DFT results

LDA on PBEsol geometries run on CoAl (space group Pm3̄m, #221), anti-site disordering, S = 0.51, where S = 1 is full order and S = 0 a random alloy, magnetic moments started ferromagnetic (remark: a cell changed shape, which a film might not allow) finished: mean absolute local magnetic moment = 0.23 μB, max. abs. site magnetic moment = 1.50 μB
r²SCAN on PBEsol geometries run on RuAl (space group Pm3̄m, #221), randomly distributed substitutional Ru on Al sites, defect concentration 24% on the Al sublattice, 11.8 per 100 sites overall, FM starting configuration (remark: this functional tends to overestimate metals' moments) finished: mean absolute local magnetic moment = 0.14 μB, max. abs. site magnetic moment = 1.57 μB